Calculated properties

crystal; symmetry; case; functional; work function [eV]
(1 0 2) triclinic NiCu4Si2S7 surface; P1; terminated by Cu2.5NiSi2 (out of Cu4NiSi2), with 7 S beneath; r²SCAN; 4.86
(0 0 1) tetragonal Co3Fe surface; P4/mmm; Co-terminated, with Co and Fe beneath; r²SCAN; 4.01
(0 1 0) orthorhombic Sn3CoMn2 surface; Cmmm; CoSn-terminated, with Sn beneath; r²SCAN; 4.41
(1 0 1) tetragonal InMg2SrGe surface; I4mm; terminated by half a plane of Sr, with Mg beneath; r²SCAN; 2.75
BiFeIrO6; P-31c; (0001) surface, ending in half a plane of Fe over 3 O; r²SCAN; 7.01
Ca2CoRhSn4; Amm2; (001) surface, ending in Ca over 2 Sn and Co; r²SCAN; 2.92
(1 1 0) orthorhombic BiSnCoLa4 surface; Cmcm; terminated by half a plane of Co, with Bi beneath; r²SCAN; 3.21
(1 0 1) tetragonal MnMoV6 surface; P4/mmm; terminated by 2 V, with MoMn beneath; r²SCAN; 3.80
(10-10) rhombohedral Ta6C3N surface; R3; terminated by Ta2C (out of Ta6C3N), with Ta6C3N beneath; r²SCAN; 3.67
Ca3YV4O12; Pm; (010) surface, ending in 2 O over 2 V; r²SCAN; 3.95
(1 0 0) orthorhombic NdPS surface; Pnma; P-terminated, with NdS beneath; r²SCAN; 3.66
(0 0 1) orthorhombic CuDy2Ge6 surface; Amm2; terminated by 2 Ge, with Dy beneath; r²SCAN; 5.17
(1 0 3) tetragonal La2Te surface; I4/mmm; La-terminated, with Te beneath; r2SCAN+rVV10; 3.16
(01-12) rhombohedral Al3CoTa2 surface; R-3m; terminated by half a plane of Al, with Ta beneath; r²SCAN; 4.27
YNiAl; P-62m; (11-21) surface, ending in Al over Ni; r²SCAN; 4.01
(1 1 1) cubic SnAu4Sb3 surface; Pm-3m; SnSb3-terminated, with 4 Au beneath; r²SCAN; 4.40
(1 1 1) B2 CuGd surface; -; terminated by half a plane of Cu, with Gd beneath; r²SCAN; 2.88
(1 0 1) tetragonal Co4Fe3Ge surface; P4/mmm; terminated by 2 Co, with 2 Fe beneath; r²SCAN; 4.10
(10-11) rhombohedral AlPt2Sr surface; R-3m; Sr-terminated, with Pt beneath; r²SCAN; 2.69
(1 0 2) tetragonal In6PtSr surface; P4/mmm; In-terminated, with In and In beneath; r²SCAN; 4.03
(0001) hexagonal SnGa2Au2 surface; P63/mmc; Ga-terminated, with Au beneath; r²SCAN; 4.22
(0001) hexagonal Sn3In3Y10 surface; P-62m; Y3Sn3-terminated, with 2 Y beneath; r²SCAN; 3.96
(1 1 1) cubic Zn20Fe2Zr surface; Fd-3m; Zr-terminated, with 3 Zn beneath; r²SCAN; 4.02
Pr11Ni4In9; Cmmm; (110) surface, ending in half a plane of Pr over PrIn; r²SCAN; 3.04
hexagonal diiron silicide (Fe2Si); P-62m; (11-20) facet, terminated by 2 Fe, with 3 Si beneath; r²SCAN; 4.15
(0 0 1) monoclinic MoNb9O25 surface; C2; O-terminated, with O beneath; r2SCAN+U; 8.64
(1 1 1) D03 GaFe3 surface; -; terminated by half a plane of Fe, with Fe and Ga beneath; r²SCAN; 3.89
Ti2VIr; Ama2; (100) surface, ending in Ti over TiVIr; r²SCAN; 3.33
(10-10) hexagonal Mn2Ge surface; P63/mmc; MnGe-terminated, with 2 Mn beneath; r²SCAN; 4.17
(1 0 0) cubic VBaO3 surface; Pm-3m; terminated by half a plane of VO2, with BaO beneath; r²SCAN; 3.97
(0 1 0) orthorhombic Au3Hf surface; Pmmn; terminated by 2 Au, with HfAu beneath; r²SCAN; 5.01
(2 1 1) cubic Nb4Sr3O12 surface; Im-3; terminated by O (out of SrNb2O2), with O (out of 3 O) and O beneath; r²SCAN; 3.18